| crystal | case | theory | remark | result |
|---|---|---|---|---|
| α-cristobalite SiO₂(101) surface with 2.4 OSi(CH3)3 and 2.4 OH groups per nm² | C atom (in C5H8O2; bonded to 2 C and O) of reacted acetylacetone (enol) (turned into C6H11O2 (with CH3 from the slab, on Si)), surface coverage 0.61 nm⁻² | r2SCAN on r2SCAN+rVV10 geometries | one of several forms of this termination; other products may be lower | C Bader charge (ground state) 0.41 e; QTAIM charge of C in the presence of the core hole, including the hole's charge -0.60 e; extra electrons in the adsorbate's Bader volumes with the core hole relative to the ground state (overestimate of charge transfer) 0.20 |
| bare (0001) surface of α-Al₂O₃ | C atom (in C6H18N3Zr; bonded to 3 H and N; C-N 1.45 Å) of reacted ZrCp(NMe2)3 (split into C6H18N3Zr (on Al and O) and C5H5 (on Al)), surface coverage 0.73 nm⁻² | r2SCAN on r2SCAN+rVV10 geometries | other products may be lower | C Bader charge (ground state) 0.35 e; QTAIM charge of C in the presence of the core hole, including the hole's charge -0.74 e; extra electrons in the adsorbate's Bader volumes with the core hole relative to the ground state (overestimate of charge transfer) 0.14 |
| H-terminated Si(100)-(2×1) (one H per dimer atom) | C atom (in C3H7O; bonded to 3 H and C; one of 2 alike) of reacted acetone (turned into C3H7O (with H from the slab, on Si)), surface coverage 0.85 nm⁻² | r2SCAN on r2SCAN+rVV10 geometries | other products may be lower | C Bader charge (ground state) 0.10 e; QTAIM charge of C in the presence of the core hole, including the hole's charge -1.10 e; extra electrons in the adsorbate's Bader volumes with the core hole relative to the ground state (overestimate of charge transfer) 0.11; full span of initial-state C 1s XPS shifts within the set of like atoms (highest − lowest) 0.06 eV |
| amorphous Si₃N₄ (NH₂: 4.3 nm⁻², NH: 4.3 nm⁻²) | C atom (bonded to 3 H and N; C-N 1.45 Å; one of 7 alike) of intact adsorbed Zr(NMe2)4, surface coverage 0.86 nm⁻² | r2SCAN on r2SCAN+rVV10 geometries | one small patch, and a learned potential made the glass; the surface is metastable, as it has a lower form; partly dissociated, with a bond stretched by over 18%; a bond of the surface opens | C Bader charge (ground state) 0.33 e; QTAIM charge of C in the presence of the core hole, including the hole's charge -0.74 e; extra electrons in the adsorbate's Bader volumes with the core hole relative to the ground state (overestimate of charge transfer) 0.09; full span of initial-state C 1s XPS shifts within the set of like atoms (highest − lowest) 0.74 eV |
| H/Ru(0001) (1 ML, fcc hollow) | C atom (in C3H7O; bonded to 3 H and C; one of 2 alike) of reacted acetone (turned into C3H7O (with H from the slab, on Ru)), surface coverage 0.99 nm⁻² | r2SCAN on r2SCAN+rVV10 geometries | other products may be lower; the hole is probably overscreened in this small cell | QTAIM charge of C in the presence of the core hole, including the hole's charge -1.13 e; extra electrons in the adsorbate's Bader volumes with the core hole relative to the ground state (overestimate of charge transfer) 0.32 |
| clean NiSi(010) slab (Miller indices referred to the Pnma cell with b shortest) | C atom (bonded to H and 2 C; one of 2 alike) of intact adsorbed Pt(MeCp)Me3, surface coverage 0.89 nm⁻² | r2SCAN on r2SCAN+rVV10 geometries | the thin slab distorts; the surface is metastable, as it has a lower form; partly dissociated, with a bond stretched by over 18%; at best metastable, as a reacted form is lower | C Bader charge (ground state) 0.07 e; QTAIM charge of C in the presence of the core hole, including the hole's charge -1.23 e; extra electrons in the adsorbate's Bader volumes with the core hole relative to the ground state (overestimate of charge transfer) 0.74 |
| adsorbate-free W (110) facet | C atom (in C5MoO5; bonded to O and Mo, and to 3 W of the surface; one of 2 alike) of reacted Mo(CO)6 (split into C5MoO5 (on W) and CO (on W)), surface coverage 0.88 nm⁻² | r2SCAN on r2SCAN+rVV10 geometries | other products may be lower | C Bader charge (ground state) -0.19 e; QTAIM charge of C in the presence of the core hole, including the hole's charge -0.74 e; extra electrons in the adsorbate's Bader volumes with the core hole relative to the ground state (overestimate of charge transfer) 1.11 |
| amorphous HfO₂ with a surface fluorine density of 6.7 nm⁻² | C atom (bonded to H and 2 C; one of 5 alike) of intact adsorbed aniline, surface coverage 0.84 nm⁻² | r2SCAN on r2SCAN+rVV10 geometries | one small patch, and a learned potential made the glass; the surface is metastable, as it has a lower form | C Bader charge (ground state) -0.04 e; QTAIM charge of C in the presence of the core hole, including the hole's charge -1.23 e; extra electrons in the adsorbate's Bader volumes with the core hole relative to the ground state (overestimate of charge transfer) 0.10; full span of initial-state C 1s XPS shifts within the set of like atoms (highest − lowest) 0.29 eV |
| 4H-silicon carbide | indium substituting for silicon (In_Si), 4H polytype, charge -1, on the Si site with 4 C at 1.89 to 1.90 Å, atom: C with 3 Si at 1.83 Å and 1 In at 2.12 Å, 2.1 Å from the defect | r2SCAN | - | net Bader charge on C in the ground state -2.53 e; change in C Bader charge relative to the perfect crystal 0.20 e |
| Mo(110) surface with a 1/2 ML (2×1) oxygen overlayer in threefold sites | C atom (bonded to H, N and C; one of 2 alike) of intact adsorbed pyridine, surface coverage 0.89 nm⁻² | r2SCAN on r2SCAN+rVV10 geometries | - | C Bader charge (ground state) 0.52 e; QTAIM charge of C in the presence of the core hole, including the hole's charge -0.78 e; extra electrons in the adsorbate's Bader volumes with the core hole relative to the ground state (overestimate of charge transfer) 0.88 |
| bare RuAl(110) | C atom (in C2H5O; bonded to 2 H, O and C) of reacted Si(OEt)4 (split into C6H15O3Si (on Al and Ru) and C2H5O (on Al and Ru)), coverage 1.00 per nm² | r2SCAN on r2SCAN+rVV10 geometries | other products may be lower | C Bader charge (ground state) 0.52 e; QTAIM charge of C in the presence of the core hole, including the hole's charge -0.59 e; extra electrons in the adsorbate's Bader volumes with the core hole relative to the ground state (overestimate of charge transfer) 0.53 |
| adsorbate-free Al (111) facet | C atom (in CO; bonded to O, and to Al of the surface) of the adsorbed product of the step Ru(dmbd)(CO)3 → Ru(dmbd)(CO)2* + CO* (dmbd = 2,3-dimethylbutadiene), surface coverage 0.91 nm⁻² | r2SCAN on r2SCAN+rVV10 geometries | the product may have lower forms | C Bader charge (ground state) 0.61 e; QTAIM charge of C in the presence of the core hole, including the hole's charge -0.08 e; extra electrons in the adsorbate's Bader volumes with the core hole relative to the ground state (overestimate of charge transfer) 1.12 |
| TiN(111), with a full layer of O in the places of the next N, and H on one O in three | C atom (in C5H14AlO; bonded to 3 H and C; one of 2 alike) of reacted AlMe2(OiPr) (turned into C5H14AlO (with H from the slab, on O)), coverage 1.08 per nm² | r2SCAN on r2SCAN+rVV10 geometries | an idealized termination; other products may be lower; the hole is probably overscreened in this small cell | QTAIM charge of C in the presence of the core hole, including the hole's charge -1.14 e; extra electrons in the adsorbate's Bader volumes with the core hole relative to the ground state (overestimate of charge transfer) 0.39 |
| bare C54-TiSi2(001) | C atom (bonded to H and 2 C, and to Ti of the surface; one of 2 alike) of intact adsorbed thiophene, coverage 0.64 per nm² | r2SCAN on r2SCAN+rVV10 geometries | the thin slab distorts; the surface is metastable, as it has a lower form | C Bader charge (ground state) -0.10 e; QTAIM charge of C in the presence of the core hole, including the hole's charge -1.28 e; extra electrons in the adsorbate's Bader volumes with the core hole relative to the ground state (overestimate of charge transfer) 0.83; full span of initial-state C 1s XPS shifts within the set of like atoms (highest − lowest) 0.05 eV |
| amorphous InGaZnO4 with 6.9 OH per nm² | C atom (in CH3; bonded to 3 H, and to Ga of the surface) of reacted GaMe3 (split into C2H6Ga (on O) and CH3 (on Ga)), coverage 0.86 per nm² | r2SCAN on r2SCAN+rVV10 geometries | one small patch, and a learned potential made the glass; the surface is metastable, as it has a lower form; other products may be lower | C Bader charge (ground state) -0.38 e; QTAIM charge of C in the presence of the core hole, including the hole's charge -1.24 e; extra electrons in the adsorbate's Bader volumes with the core hole relative to the ground state (overestimate of charge transfer) 0.37 |